Simulation summary

[vdW-DF-C09] WS2O (P4/mmm) (remark: doubtful: the cell and its end members may not have kept one structure): mixing energy relative to WO3 and WS3 in the Pm-3m structure = -17.45 meV/atom